Calculated properties

B3LYP-D4/C-PCM predicts that the third transition state for Si–N bond cleavage by aqueous H₃PO₄ in the silicon nitride cluster model Si(NH₂)₂F-NH₂ (3 further explicit waters, etchant at 1 mol/L, associative path; at this point: Si-O forms) has a length of the Si–N bond to the leaving group of 1.898 Å, an imaginary-mode frequency νi (magnitude) of 72 1/cm, a d(Si–O) of the forming bond of 2.791 Å and an angle between the forming bond and the leaving-group bond of 71 degrees.
B3LYP-D4/C-PCM gives the intermediate in the aqueous cleavage of the Si-N bond of Si(OH)2-NH in the ring Si(OH)2NH(SiH2NH)3 (a cluster model of silicon nitride) by HF with H3O⁺ (3 further explicit waters, etchant at 1 mol/L, its parts already together, associative path; at this point: adduct) a length of the Si–N bond to the leaving group of 1.869 Å, an interatomic distance between Si and F in the new bond of 1.731 Å and a new bond–leaving group bond angle of 87 degrees.
B3LYP-D4/C-PCM predicts that the second transition state in the aqueous cleavage of the Si-N bond of Si(OH)3-NHSiH3 (a cluster model of silicon nitride) by water (helped by H2PO4⁻) (3 further explicit waters, etchant at 1 mol/L, associative path; at this point: H transfer) has a length of the Si–N bond to the leaving group of 2.000 Å and an imaginary-mode frequency νi (magnitude) of 641 1/cm.
B3LYP-D4/C-PCM predicts that the third transition state for Si–N bond cleavage by aqueous HF in the silicon nitride cluster model Si(OH)₂F-NHSiH₃ (3 further explicit waters, etchant at 1 mol/L, associative path; at this point: Si-N breaks) has a length of the Si–N bond to the leaving group of 2.372 Å and an imaginary-mode frequency νi (magnitude) of 150 1/cm.
B3LYP-D4/C-PCM predicts that the seventh transition state in the aqueous cleavage of the Si-N bond of Si(NH2)2F-NHSiH3 (a cluster model of silicon nitride) by H2O2 (keeping its O-O bond) (3 further explicit waters, etchant at 1 mol/L, associative path; at this point: H transfer) has a length of the Si–N bond to the leaving group of 1.967 Å and an imaginary-mode frequency νi (magnitude) of 808 1/cm.
B3LYP-D4/C-PCM predicts that the first transition state in the aqueous cleavage of the Si-N bond of Si(NH2)3-NHSi(OH)3 (a cluster model of silicon nitride) by water (3 further explicit waters, in pure water, associative path; at this point: Si-O forms and H transfer) has a length of the Si–N bond to the leaving group of 1.718 Å, an imaginary-mode frequency νi (magnitude) of 141 1/cm, a d(Si–O) of the forming bond of 2.346 Å and an angle between the forming bond and the leaving-group bond of 84 degrees.
B3LYP-D4/C-PCM predicts that the first transition state in the aqueous cleavage of the Si-N bond of Si(NHSiH3)(OH)2-NHSiH3 (a cluster model of silicon nitride) by HF with H3O⁺ (3 further explicit waters, etchant at 1 mol/L, its parts already together, associative path; at this point: Si-F forms) has a length of the Si–N bond to the leaving group of 1.693 Å, an imaginary-mode frequency νi (magnitude) of 97 1/cm, a d(Si–F) of the forming bond of 2.554 Å and an angle between the forming bond and the leaving-group bond of 79 degrees.
B3LYP-D4/C-PCM predicts that the sixth transition state in the aqueous cleavage of the Si-N bond of Si(NH2)3-NHSiH3 (a cluster model of silicon nitride) by acid hydrolysis with H3O⁺ (3 further explicit waters, etchant at 1 mol/L, associative path; at this point: H transfer) has a length of the Si–N bond to the leaving group of 2.014 Å and an imaginary-mode frequency νi (magnitude) of 962 1/cm.